DFT results

1. HfMo3 (Immm): DFT-HSE06 average volume per atom 16.6 Å³/atom
2. B1 Ga2 N2 P1 (Imm2): DFT-PBEsol average volume per atom 11.5 Å³/atom
3. Y3GaSi3 (Imm2): DFT-PBEsol average volume per atom 20.4 Å³/atom
4. Al6 Co1 Fe2 Ru3 (Amm2): PET-OMat-S (machine-learned potential) average volume per atom 12.8 Å³/atom
5. Co2 Ni1 W1 (I-4m2): DFT-PBEsol average volume per atom 11.4 Å³/atom
6. Hf1 Mg4 Pb2 Zr1 (P4/mmm): DFT-HSE06 average volume per atom 21.8 Å³/atom
7. Ba1 Pt1 Zn1 (P-6m2): DFT-r2SCAN average volume per atom 26.1 Å³/atom
8. S1 Se4 Ta1 Te1 Zr2 (Cm): r2SCAN+D3(BJ) average volume per atom 24.9 Å³/atom
9. AlGeO3 (P-31m): DFT-PBEsol average volume per atom 11.7 Å³/atom
10. Mn1 Nb2 Pd1 (P4/mmm): DFT-PBEsol average volume per atom 15.0 Å³/atom
11. Ga5 Zn3 (R-3m): DFT-r2SCAN average volume per atom 16.7 Å³/atom
12. Cu1 O3 Y1 (Pnma): MACE-MPA-0 (machine-learned potential) average volume per atom 11.7 Å³/atom